With r2SCAN meta-GGA, we obtain for hexagonal NbAu2(10-10) surface (P6/mmm, #191) (film thickness 8.0 Å) a ⟨d_NN⟩ of 2.727 Å, a z_max − z_min of the slab's atomic positions of 6.839 Å and a shortest interatomic distance of 2.713 Å.

Calculations on rock-salt ZrC (Fm-3m) with DFT (PBEsol) yield a DOS within ~0.4 eV of E_F of 0.158 states/eV per atom.

Calculations on the point defect Mg_Ta in trigonal tantalum diboride (P-3m1, #164) (site fraction 1/18) with HSE06 hybrid DFT (remark: doubtful: it includes the strain energy of another functional's geometry) yield a substitutional energy of 0.47 eV.

Calculations on monoclinic Sr3Au2Sn2 (C2/m, #12) with DFT (PBEsol) yield a DOS within ~0.4 eV of E_F of 0.501 states/eV per atom.